We ran RPA, on RPBE's structures on the (011) surface plane of intermetallic NbMoAl6 [Cmmm] (sites: 2) and found that its adsorption energy of CO in the RPA is -1.75 eV.